Compound, Space group, Method, Remark, ΔHf [eV atom⁻¹]
SrCaPt3O8, No. 160, DFT (PBEsol), -, -1.43
Ba2GaVO6, Pmm2, DFT (r2SCAN), doubtful: it includes the strain energy of another functional's geometry, -2.73
CdHgS2, No. 156, DFT (PBEsol), -, -0.39
W3CoSi8, No. 71, DFT (PBEsol), -, -0.35
TiSiP2O, No. 9, SevenNet-0 (machine-learned potential), -, -1.05
EuSr2Al2As4, C2/c, PBE+U, -, -0.97
Al8P3As5, No. 3, DFT (r2SCAN), -, -0.67
MnNiInSn, No. 216, PET-OMat-S (machine-learned potential), -, 0.31